Computed values

We ran r2SCAN ΔSCF on r2SCAN+rVV10 geometries on an F atom (in F5Mo; bonded to Mo; F-Mo 1.88 Å; one of 4 alike) of reacted MoF6 (split into F5Mo (on O) and F (on Hf)) on aminated monoclinic HfO2(001) slab with 3.8 NH2 and 3.8 OH per nm², both in bridge sites (coverage = 0.95/nm2) (remark: not checked against measurements; the surface is metastable, as it has a lower form; other products may be lower) and found that its F 1s BE shift (reference: F attached to Mo in MoF6 vapor) is -3.75 eV, its F 1s CLS in the initial-state approximation, relative to F bonded to Mo in isolated MoF6 molecules is -2.53 eV and its final-state contribution to the F 1s core-level shift relative to F bonded to Mo in gas-phase MoF6 is -1.22 eV. When an F atom (bonded to C, and to Zr of the surface) of intact adsorbed CHF3 on surface-hydroxylated m-ZrO2(-111) (4.5 OH_br/nm²) (coverage = 0.75/nm2) is calculated with HSE06 ΔSCF on r2SCAN+rVV10 geometries (remark: not checked against measurements), the F 1s BE shift (reference: F attached to C in CHF3 vapor) is -1.27 eV. We ran PBEsol ΔSCF on r2SCAN+rVV10 geometries on an F atom (in F4W; bonded to W; one of 2 alike) of the adsorbed product of the step WF5* → WF4* + F* (earlier: WF6 dissociates at its bond to F) on bare Co(0001) (coverage 1.19 per nm²) (remark: not checked against measurements; the product may have lower forms) and found that its BE(F 1s) + Φ(adsorbate-free surface) − BE(F 1s, F bonded to W in WF6 gas) is -3.56 eV.